Simulation summary

We ran r2SCAN on inverse spinel MgIn2O4 [Imma, No. 74] (at 300 K) and found that its cubic forces at classical thermal displacements percent of harmonic is 18, its four phonon percent of heat carrying phonons scattering is 3 and its tunnelling percent of conductivity is 1.

When Co23B6 [Fm-3m] (at 600 K) is calculated with r2SCAN, the cubic forces at classical thermal displacements percent of harmonic is 23, the four phonon percent of heat carrying phonons scattering is 9 and the tunnelling percent of conductivity is 15.